DFT results

Pt2ZnCu5 [No. 139] by PET-OMAD-S (machine-learned potential) → bulk modulus 183 GPa
Sc2In2GaN5 [No. 166] by GW (G0W0 from r2SCAN) → calculated smallest direct gap 2.612 eV
LiNO3 [R-3c] by PBEsol+U → calculated band gap 3.11 eV
Na4BaBi2 [No. 166] by PET-MAD-S 1.6 (machine-learned potential) → shear modulus (Hill average) 14.87 GPa, Young's modulus (Hill average) 35.89 GPa, elastic constant C11 48.25 GPa, elastic constant C12 11.61 GPa, elastic constant C13 7.92 GPa, elastic constant C33 35.01 GPa